[r2SCAN+rVV10] polar orthorhombic (Pca21) HfO2 with In on 3.12% of the cation sites and Ta on 3.12% of the cation sites, stress-free, one quasi-random Hf30InTaO64 cell: mean Born dynamical charge of In = 3.69 e, mean Born dynamical charge of Hf = 5.21 e, mean Born dynamical charge of Ta = 6.20 e, mean Born dynamical charge of O = -2.60 e
[ωB97M-V//ωB97X-D3(BJ)] gas-phase ion-pair formation e⁻ + GaBr3(SMe2) → GaBr3⁻ + Me2S⁺ + e⁻ (remark: not checked against measurements): thermodynamic threshold (T = 0 K) = 7.63 eV
[HSE06 ΔSCF on r2SCAN+rVV10 geometries] bare α-Al2O3(0001), surface Al atom (bonded to 5 O; 1.5 Å below the adsorbate-free surface's top heavy atom) beside reacted CF2 (split into CF (on Al and O) and F (on Al)), coverage 0.73 per nm² (remark: its lab check passed, but had no case like this; its calibration, in a metal, may not carry over; other products may be lower): Al 2p3/2 BE (vs. E_vac of the adsorbate-free surface, one-point calibration to experiment) = 78.91 eV
[HSE06] monoclinic hafnium(IV) oxide (space group P21/c, monoclinic), N_i–H_i, charge +1, spin 1/2, about C1 symmetry, nucleus: O with 3 Hf at 2.05 to 2.16 Å, 2.4 Å from the atom with the most spin (remark: this charge is never the stable one): principal component of A(¹⁷O) with the smallest absolute value = -5.81 MHz, intermediate-magnitude principal value of the ¹⁷O hyperfine tensor = -6.05 MHz, ¹⁷O HFC principal value Aii (greatest in magnitude) = -55.1 MHz, core contribution to the ¹⁷O Fermi contact term = 13.8 MHz
[B3LYP-D4/C-PCM] first intermediate in the aqueous cleavage of the Si-O bond of SiF3-OB(OH)2 (a cluster model of borosilicate glass) by water, 3 further explicit waters, in pure water, associative path; at this point: adduct: d(Si–O) for the bond to the leaving group = 1.627 Å
[r2SCAN] nickel disilicide (space group Fm-3m, cubic), self-supporting film (orientation (100), thickness 0.72 nm), 5 atomic layers, both faces Si-terminated, 300 K, current along [011], by projection on atomic spheres: proportion of the total ballistic conductance G_bal in atomic plane 1 from the top (a plane of silicon) = 22.7 %, proportion of the total ballistic conductance G_bal in atomic plane 2 from the top (a plane of nickel) = 22.8 %, proportion of the total ballistic conductance G_bal in atomic plane 3 from the top (a plane of silicon) = 9.0 %
[LAK on r2SCAN geometries] amorphous InGaZnO4 generated with a cooling rate of 270 K/ps, In atom (neighbours O at 2.04, 2.09, 2.10, 2.18 and 2.33 Å; nearest metal Ga at 2.98 Å; 4.19 Å from the defect) at an O vacancy (charge +1; the missing O was bonded to 2 In and 1 Ga; nearest metals Ga at 2.0 Å, In at 2.3 Å, In at 2.6 Å, Zn at 2.8 Å and In at 3.1 Å) (remark: not checked against measurements; a learned potential made the glass; the isotropic part lacks core polarization; this form is never the stable one in HSE06): ¹¹⁵In Fermi contact hyperfine coupling = 132 MHz, principal value of A(¹¹⁵In) with the smallest magnitude = 129 MHz, ¹¹⁵In hyperfine coupling tensor principal component (intermediate in magnitude) = 130 MHz, ¹¹⁵In hyperfine interaction along the principal axis of strongest coupling = 136 MHz
[BEEF-vdW on rescaled rev-vdW-DF2 geometries] layer of atomic H on the Si-terminated tetragonal MoSi2(112) surface, 9.7 H atoms/nm² (remark: the same calculation in rev-vdW-DF2 missed its lab check on pure metals): mean adsorption energy per H atom (H taken from gaseous ½ H2, negative if exothermic) = -0.26 eV
[ωB97M-V/C-PCM//B3LYP-D4] the aqueous oxidation of the In-Sb bond of In(OH)2(H2O)-SbH2 (a cluster model of InSb) by Br2, 3 further explicit waters, etchant at 1 mol/L (remark: this method missed its lab check; includes the metal's uptake of water; the metal may hold too few waters): free energy of the pre-reaction complex with respect to the isolated reactants at 25 °C = 27.6 kJ mol⁻¹, product-complex free energy at 25 °C, referenced to the free reactants = -284.1 kJ mol⁻¹
[harmonic transition-state theory on RPBE//rev-vdW-DF2] AlI3* → AlI2* + I* on Al/Co-terminated CoAl(110) (remark: a bond is so stretched that an adsorbate may be little more than its pieces; it probably has a faster way to split): log10 of the reverse rate constant in s⁻¹ at 300 °C, per site at unit coverages = 6.2
[HSE06 + one-dimensional multiphonon theory] α-quartz SiO2 (space group P3221), Br on O's site, net spin 0 μB at charge +1 and 1 μB at charge 0 (remark: one vibration describes it poorly; such values missed their lab check badly, and real capture can be far faster): hole-capture cross section of the 0 charge state at 300 K, direct multiphonon process = 2.3e-24 cm², hole-capture cross section of the 0 charge state at 150 K, direct multiphonon process = 1e-24 cm², hole-capture cross section of the 0 charge state at 450 K, direct multiphonon process = 9.2e-24 cm², hole capture coefficient Cp at 300 K by direct multiphonon capture, initial charge state 0 = 1.3e-17 cm³/s, local Arrhenius activation energy of the cross-section for capturing a hole at charge 0, near 300 K = 0.06 eV
[RPBE on rescaled r2SCAN geometries] scandium trialuminide (space group Pm-3m, cubic), Ar_i center, Ar takes a site of Al and pushes that atom out, under 1 bar of Ar, if no compound forms (remark: not checked against measurements; the small cell strains the interstitial, raising its energy): log₁₀ solubility of Ar (Ar/host atomic ratio) at 100 °C = -111.1, log₁₀ solubility of Ar (Ar/host atomic ratio) at 400 °C = -64.2, log₁₀ solubility of Ar (Ar/host atomic ratio) at 800 °C = -42.4
[ωB97M-V//ωB97X-D3(BJ)] the gas-phase dissociation GeCl3(NC4H8) → GeCl2(NC4H8) + Cl, ligand: pyrrolidino (remark: not checked against measurements): BDE(0 K) = 3.82 eV
[ωB97M-V without VV10//ωB97X-D3(BJ)] gaseous AsPhCl2, name: dichloro(phenyl)arsine: dipole moment μ = 3.12 D
[vdW-DF2] BCl3 adsorbed on bare Cu(111), coverage 1.14 per nm², intact (remark: the same calculation in r2SCAN+rVV10 missed its lab check): binding energy to the surface (negative if bound) = -0.33 eV
[r2SCAN with half a core hole] amorphous 4:2:3 indium-gallium-zinc oxide, O atom (neighbours Zn at 2.00 Å (which has 5 O), In at 2.10 Å (4 O), In at 2.30 Å (5 O), In at 2.31 Å (5 O); 2.6 Å from the defect) at an O vacancy (charge 0; the missing O was bonded to 1 In, 1 Ga and 1 Zn; nearest metals Ga at 1.6 Å, Zn at 1.7 Å, In at 2.3 Å, In at 3.0 Å and Zn at 3.1 Å) (remark: such values missed their lab check; a learned potential made the glass): E_onset(with defect) − E_onset(without defect) for the same atom's O K-edge absorption = -0.73 eV, O K-edge XAS centroid shift vs. the same atom in the defect-free structure = -0.25 eV
[r2SCAN] amorphous In-Ga-Zn oxide (In:Ga:Zn = 3:1:1), O atom (bonded to 1 Ga and 2 Zn; 3.08 Å from the defect) at an O vacancy holding one H (charge +1; as H on metal; the missing O was bonded to 2 In and 1 Zn; nearest metals In at 1.9 Å, In at 2.2 Å, Zn at 3.0 Å, Ga at 3.2 Å and In at 3.7 Å) (remark: such values missed their lab check; a learned potential made the glass; includes a lasting rearrangement of the glass; the sign means little, as η is near 1): ¹⁷O quadrupole coupling C_Q (eQV_zz/h) = -4.14 MHz, electric-field-gradient (EFG) asymmetry η = 0.98
[rev-vdW-DF2 on r2SCAN+rVV10 geometries] Mg (single atom) / free-standing pristine 1L 1T-SnS2 (remark: the same calculation in r2SCAN+rVV10 missed its lab check; may not be converged): saddle-point energy for passing through, measured from the free-atom limit = 0.74 eV
[harmonic transition-state theory on optB88-vdW//rev-vdW-DF2] surface step HCOOH* + Cl* → HCOO* + HCl* on the (111) face of molybdenum (remark: the same calculation in rev-vdW-DF2 missed its lab check on barriers; freeing the products takes more than this barrier; no saddle, and the path may rise further; a reactant or product has no intact minimum): log10 of the forward rate constant in site⁻¹ s⁻¹ at 200 °C and unit coverages = 1.2, log10 of the forward rate constant in site⁻¹ s⁻¹ at 300 °C and unit coverages = 3.2, log10 of the forward rate constant in site⁻¹ s⁻¹ at 400 °C and unit coverages = 4.5
[CCSD(T)//ωB97X-D3(BJ)] the gas-phase dissociation C2F3I → CFI + CF2, parent molecule: trifluoroiodoethylene (remark: not checked against measurements): BDE(0 K) = 3.65 eV
[PBEsol] Si(001)-(2×1):H surface (termination intact outside the sites involved), band of the Ge-Si stretch of SiH3 bonded to Ge (one mode per cell) at the reacting site after the step SiH3CH3(g) → SiH3* + CH3* (at the two atoms of one dimer (bare Ge and bare Ge)), 2.4 nm² cell (remark: not checked against measurements; the product may have lower forms): IR intensity per cell with the field normal to the surface = 0.0 km/mol
[r2SCAN+rVV10] Cr(CO)6 adsorbed on TiN(111) with a full monolayer of NH at the next N lattice sites, coverage 1.08 per nm², intact (remark: an idealized termination): surface deformation energy = 0.00 eV, adsorbate distortion energy = 0.01 eV, interaction energy of the strained adsorbate and surface in the distortion/interaction analysis = -0.42 eV, non-local van der Waals contribution to the adsorption energy = -0.35 eV
[LAK on r2SCAN geometries] amorphous 1:1:4 indium-gallium-zinc oxide, Zn atom (bonded to 4 O; 2.17 Å from the defect) at an O vacancy (charge 0; the missing O was bonded to 1 Ga and 3 Zn; nearest metals Zn at 1.5 Å, Ga at 1.6 Å, Zn at 2.2 Å, Zn at 2.6 Å and Zn at 2.8 Å) (remark: such values missed their lab check; a learned potential made the glass; includes a lasting rearrangement of the glass): C_Q(⁶⁷Zn) = -25.3 MHz
[RPBE on r2SCAN geometries] tungsten silicide (space group I4/mmm, tetragonal), Co diffusion by exchange with a vacancy, on Si's site, paired with a vacancy of Si (remark: the same calculation in r2SCAN missed its lab check; may not be converged with the cell's size; the lone guest isn't fully relaxed): activation energy for diffusion with a frozen-in vacancy concentration = 0.41 eV